DFT results

Task: estimate the LAK with a full core hole on r²SCAN geometries result for a hydroxyl's O at interstitial H (charge +1) in melt-quenched amorphous InGaZnO<sub>4</sub> (quench rate 270 K/ps) (remark: such values missed their lab check; a learned potential made the glass; some sites include a lasting rearrangement of the glass).
Answer: shift in the centre of gravity of the O K-edge absorption with respect to the same atom in the absence of the defect, mean across 36 sites 0.91 eV, O K-edge XANES centroid shift vs. the same atom without the defect (min of 36 sites) 0.34 eV, shift in the center of gravity of the O K-edge absorption spectrum relative to the same atom in the defect-free structure, highest value among 36 sites 1.57 eV, standard deviation (1σ) of the O K-edge absorption centroid shift over 36 sites 0.28 eV, mean O K-edge XAS centroid shift for the 7 sites bonded to 2 In and 1 Zn, relative to the same atom in the defect-free structure 0.87 eV and mean O K-edge XAS centroid shift for the 4 sites bonded to 1 In and 1 Ga, relative to the same atom in the defect-free structure 1.11 eV

Q: What does r²SCAN with a full core hole give for the O atom (of those within 4 Å) whose 1s level changes most at an O vacancy (charge 0) in amorphous GaZnO_x (Ga/Zn = 1/5) (remark: such values missed their lab check; a learned potential made the glass; some sites include a lasting rearrangement of the glass)?
A: The site-matched ΔE<sub>c</sub> of the O K edge relative to the pristine host, averaged over 3 sites bonded to 3 Zn is 0.09 eV and the site-matched ΔE<sub>c</sub> of the O K edge relative to the pristine host, averaged over 9 sites bonded to 4 Zn is 0.05 eV.